Calculated properties

formula & case & functional & remark & (0/-1) charge transition level above the VBM of Si0.5Ge0.5 [eV] \\
\hline
Ge vacancy (V_Ge) near the interface of a coherent Si0.5Ge0.5 film on Si(001) & 2.1 Å into the Si0.5Ge0.5 from interface 1, site bonded to 4 Si & HISS & one site in one model; a nearby site is lower; a lower state of another sort isn't counted; the same calculation in HSE06 missed its lab check & 0.51 \\